First-principles data

Calculations on a vacancy of N in β-Si3N4 (P63/m) (on the N site with 3 Si neighbours at a mean 1.74 Å, net spin 0 μB at charge -1 and 1 μB at charge -2, in a metastable form at charge -2) with DD-r2SCAN yield a mass-weighted atomic displacement between the relaxed -1 and -2 charge states of 1.32 amu^½ Å and a maximum atomic displacement between charge states -1 and -2 of 0.18 Å. With HSE06 hybrid DFT, we obtain for Ga-site W in wurtzite gallium nitride (total magnetic moment 1 μB for q = +2 and 2 μB for q = +1) a mass-weighted atomic displacement between the relaxed +2 and +1 charge states of 1.31 amu^½ Å and a maximum atomic displacement between charge states +2 and +1 of 0.09 Å. Calculations on Hf-site Ti in monoclinic hafnia (P2_1/c) (total magnetic moment 1 μB for q = +1 and 0 μB for q = 0) with HSE06 hybrid DFT yield a mass-weighted atomic displacement between the relaxed +1 and 0 charge states of 2.89 amu^½ Å and a maximum atomic displacement between charge states +1 and 0 of 0.22 Å. With HSE06 hybrid DFT, we obtain for As on Si's site next to interstitial H in α-quartz SiO2 (P3221) (net spin 0 μB at charge +2 and 1 μB at charge +1) (remark: it has rearranged away from the named sites; one charge is never the lowest (negative U); the pair isn't bound at some charges) a mass-weighted atomic displacement between the relaxed +2 and +1 charge states of 5.49 amu^½ Å and a maximum atomic displacement between charge states +2 and +1 of 0.81 Å. With HISS, we obtain for a complex of a substitutional C impurity and a substitutional Zn impurity in c-silicon (total magnetic moment 2 μB for q = 0 and 1 μB for q = -1) (remark: the spin is unsure) a mass-weighted atomic displacement between the relaxed 0 and -1 charge states of 1.61 amu^½ Å and a maximum atomic displacement between charge states 0 and -1 of 0.11 Å. Calculations on Cd on Si's site in 4H-SiC (P63mc) (on the hexagonal site of Si, net spin 2 μB at charge 0 and 1 μB at charge -1) with r2SCAN meta-GGA yield a mass-weighted atomic displacement between the relaxed 0 and -1 charge states of 0.74 amu^½ Å and a maximum atomic displacement between charge states 0 and -1 of 0.04 Å.